TaCo2Ni (I-4m2, No. 119), [100], [001] shear strain component = +4.5% by WC => DOS near EF (about ±0.2 eV) 0.880 states/eV per atom, average band velocity magnitude at EF 2.218 10⁵ m/s, electron spin polarization in an energy window around EF -51.15 %, largest single-site spin moment (m_max) 0.923 μB